bare m-HfO2(-111) surface, Si atom (in C4H12NSi; bonded to 2 H and N, and to O of the surface) of the adsorbed product of the step SiH2(NEt2)2 → SiH2(NEt2)* + NEt2*, surface coverage 0.76 nm⁻²
functional: PBEsol ΔSCF on r2SCAN+rVV10 geometries
remark: not checked against measurements; the product may have lower forms
ΔE_B(Si 2p3/2) referenced to Si bonded to 2 H and 2 N in gas-phase SiH2(NEt2)2: 0.69 eV